Calculated properties

isolated slab with 6 metal-atom layers built from bulk P21/c HfO2 in the (111) orientation, clean surfaces, 2 Y substituting for Hf and 1 O vacancy per 49 Å² cell, dopants in the surface cation layer
functional: PBEsol on r2SCAN+rVV10 geometries
remark: not checked against measurements
dopant formation energy with bixbyite Y2O3 as source and monoclinic HfO2 as sink: -0.239 eV per Y
doping-induced change in the vacuum level difference (dopant-side surface minus opposite surface): -0.31 eV

free-standing rutile (P42/mnm) TiO2(110) slab with 6 cation layers, p(2×1), clean surfaces, 1 Y on Ti sites plus 1 H interstitial per 38 Å², dopants in the top cation layer
functional: one-shot HSE06 on r2SCAN+rVV10 orbitals and geometries
remark: not checked against measurements
solution energy (taking up bixbyite Y2O3 and H2O and giving off rutile TiO2): 0.268 eV per Y

isolated slab with 6 metal-atom layers built from bulk P21/c ZrO2 in the (-111) orientation, 2 H2O on each face, 2 Y_Zr + 1 V_O per 44 Å² cell, dopants in the surface cation layer
functional: LDA on r2SCAN+rVV10 geometries
remark: not checked against measurements
dopant formation energy with bixbyite Y2O3 as source and monoclinic ZrO2 as sink: -0.228 eV per Y

(10-10)-cut slab of B4 (wurtzite, P63mc) GaN with 6 cationic layers and vacuum on both sides, 2x1 cell, bare film, Y-doped at 1 Ga sites, cell area 33 Å², dopants at the surface cation sites
functional: PBEsol on r2SCAN+rVV10 geometries
remark: not checked against measurements
solution energy (taking up rock-salt YN and giving off wurtzite GaN): 0.337 eV per Y
doping-induced change in the vacuum level difference (dopant-side surface minus opposite surface): -2.17 eV